DFT results

NH3(ads) layer on TiSi(210) (Si-term., b < c < a), 0.97 nm² of surface per periodic cell by harmonic free energies on optB88-vdW//rev-vdW-DF2 (remark: not checked against measurements; rough, and ignores reactions) -> equilibrium coverage (200 °C, under 10 Pa of NH3) 1.0 per nm², equilibrium coverage (300 °C, under 10 Pa of NH3) 0.0 per nm², equilibrium coverage (400 °C, under 10 Pa of NH3) 0.0 per nm²